Computed values

A neutral missing aluminum atom (v<sub>Al</sub>) in AlRhRuSi [F-43m] (32-atom cell, from the pure elements) was studied in AM05 (remark: doubtful: it includes the strain energy of another functional's geometry), where its defect formation energy equals 1.11 eV.

Within r²SCAN+rVV10, a neutral missing barium atom (v<sub>Ba</sub>) (site 1 of 2) in MnTi<sub>2</sub>Ba<sub>3</sub>O<sub>9</sub> [P-3m1] (45-atom cell, from the pure elements) is found to have a defect formation energy of 10.20 eV.

Within PET-OMat-S (machine-learned potential), a neutral missing copper atom (v<sub>Cu</sub>) in Ga<sub>2</sub>Cu<sub>2</sub>Y [I4/mmm] (25-atom cell, from the pure elements) is found to have a defect formation energy of 0.59 eV.

A neutral Sb vacancy (site 2 of 6) in In7GaSb8 [Pmm2] (32-atom cell, from the pure elements) was studied in SevenNet-0 (machine-learned potential), where its defect formation energy equals 1.41 eV.

Within r²SCAN+SOC, a neutral Ru-on-Ti antisite in Ti3Ru2Sn3 [P-62m] (24-atom cell, from the pure elements) is found to have a defect formation energy of 1.81 eV.

Within r2SCAN, a neutral niobium self-interstitial (Nb<sub>i</sub>) in Nb<sub>2</sub>LiNaSe<sub>4</sub> [P-3m1] (32-atom cell, from the pure elements) is found to have a defect formation energy of 4.26 eV.

Within PBEsol, a neutral S vacancy (site 4 of 8) in Hf2TiSnS8 [P3m1] (36-atom cell, from the pure elements) (remark: doubtful: it includes the strain energy of another functional's geometry) is found to have a defect formation energy of 1.50 eV.

A neutral missing antimony atom (v<sub>Sb</sub>) in AlZr<sub>4</sub>C<sub>2</sub>Sb [P-6m2] (32-atom cell, from the pure elements) was studied in LAK (remark: doubtful: it includes the strain energy of another functional's geometry), where its defect formation energy equals 1.46 eV.

A neutral missing nickel atom (v<sub>Ni</sub>) (site 3 of 3) in Al<sub>8</sub>AgNi<sub>6</sub>Pt [Cmmm] (32-atom cell, from the pure elements) was studied in PBEsol, where its defect formation energy equals 1.22 eV.

Within PBEsol, a neutral indium antisite on the aluminum site (In<sub>Al</sub>) (next to 4 P) in Al<sub>3</sub>In<sub>3</sub>P<sub>2</sub>As<sub>4</sub> [P3m1] (48-atom cell, from the pure elements) is found to have a defect formation energy of 0.51 eV.

Within AM05, a neutral missing germanium atom (v<sub>Ge</sub>) (site 8 of 10) in Ge<sub>10</sub>SiC [Cm] (36-atom cell, from the pure elements) (remark: doubtful: it includes the strain energy of another functional's geometry) is found to have a defect formation energy of 1.21 eV.

A neutral Ir vacancy (7-fold site) in La3Ir7Cu2 [C2/m] (36-atom cell, from the pure elements) was studied in PBEsol, where its defect formation energy equals 1.72 eV.

A neutral missing silver atom (v<sub>Ag</sub>) in AgTbBaTe<sub>3</sub> [Cmcm] (36-atom cell, from the pure elements) was studied in PBEsol (remark: not the ground state; doubtful), where its defect formation energy equals 0.92 eV.

Within r2SCAN, a neutral hydrogen interstitial (H<sub>i</sub>) in Zn<sub>8</sub>Pd [I4/mmm] (27-atom cell, Zn-rich) is found to have a defect formation energy of 1.27 eV.

A neutral scandium self-interstitial (Sc<sub>i</sub>) in Sc<sub>6</sub>Mg<sub>2</sub>N [Fm-3m] (36-atom cell, from the pure elements) was studied in SevenNet-0 (machine-learned potential), where its defect formation energy equals 1.71 eV.

A neutral missing iron atom (v<sub>Fe</sub>) (site 2 of 3) in Co<sub>6</sub>Fe<sub>5</sub>Mn [Immm] (24-atom cell, from the pure elements) was studied in r2SCAN, where its defect formation energy equals 3.27 eV.

Within PET-OMat-S+D3(BJ) (machine-learned potential), a neutral missing lead atom (v<sub>Pb</sub>) (4-fold site) in ZnPbS<sub>2</sub> [P3m1] (32-atom cell, from the pure elements) is found to have a defect formation energy of 2.16 eV.

A neutral missing aluminum atom (v<sub>Al</sub>) in Al<sub>3</sub>Ti<sub>2</sub>Hf<sub>2</sub> [Cmmm] (28-atom cell, from the pure elements) was studied in HSE06 (remark: doubtful: it includes the strain energy of another functional's geometry), where its defect formation energy equals 2.90 eV.

Within r²SCAN+D3(BJ), a neutral oxygen interstitial (O<sub>i</sub>) in CuYF<sub>6</sub> [R-3] (32-atom cell, from the pure elements) is found to have a defect formation energy of 2.41 eV.

A neutral Se vacancy (site 1 of 3) in Hg3Se2Te [Pmm2] (24-atom cell, from the pure elements) was studied in HSE06 (remark: doubtful: it includes the strain energy of another functional's geometry), where its defect formation energy equals 1.85 eV.

A neutral P vacancy (next to 3 Ga and 1 In) in In2GaPAs2 [Pm] (24-atom cell, from the pure elements) was studied in PET-OMAD-S (machine-learned potential), where its defect formation energy equals 2.47 eV.

Within PET-OMAD-S (machine-learned potential), a neutral Ti vacancy (site 3 of 3) in HfWTi3C5 [R3m] (40-atom cell, from the pure elements) is found to have a defect formation energy of 9.02 eV.

Within MS-B86bl, a neutral missing rhodium atom (v<sub>Rh</sub>) in CuAuRh<sub>2</sub>Mg<sub>4</sub> [R-3m] (32-atom cell, from the pure elements) (remark: doubtful: it includes the strain energy of another functional's geometry) is found to have a defect formation energy of 0.77 eV.

A neutral missing indium atom (v<sub>In</sub>) (site 2 of 2) in BiIn<sub>3</sub>Te<sub>4</sub> [I4/mmm] (32-atom cell, from the pure elements) was studied in r2SCAN, where its defect formation energy equals 0.26 eV.